First-principles data

| compound | symmetry | case | theory | remark | result |
|---|---|---|---|---|---|
| cubic HfIrRhSn | #216 | - | PBEsol+DMFT | - | largest paramagnetic-state d-shell local moment at long times 0.130 Bohr magnetons; largest instantaneous d-shell magnetic moment 1.163 Bohr magnetons; quasiparticle mass enhancement 1.081 |
| cubic AlGaPdRu | #216 | - | MACE-MPA-0 (machine-learned potential) | - | formation energy from the elements -0.63 eV/atom |
| tetragonal AgBa2CIr | #123 | - | optB88-vdW | - | average DOS within approximately ±0.2 eV of the Fermi level 0.467 states/eV per atom |
| orthorhombic NbNi2 | #71 | - | DFT-PBEsol | - | lowest zone-center optical phonon frequency (negative if imaginary) 169.6 cm⁻¹ |
| tetragonal GaIrMg | #107 | - | DFT (LDA) | - | average DOS within approximately ±0.2 eV of the Fermi level 0.396 states/eV per atom; avg. Fermi velocity v_F 3.492 10⁵ m/s |
| tetragonal CuNb3Ru4 | #139 | -3.6% (001) biaxial strain, out-of-plane dimension fixed | DFT-r2SCAN | - | lowest zone-center optical phonon frequency (negative if imaginary) 118.0 cm⁻¹ |
| YTi2Al6 | P6/mmm | - | DFT-PBEsol | without LO-TO splitting | maximum zone-center phonon frequency (no LO-TO splitting) 462 cm⁻¹ |
| cubic AlCa2NbO6 | #225 | - | DFT-PBEsol | - | ⟨ε_∞⟩ 4.677; directionally averaged long-wavelength refractive index 2.163; extraordinary minus ordinary refractive index 0.000 |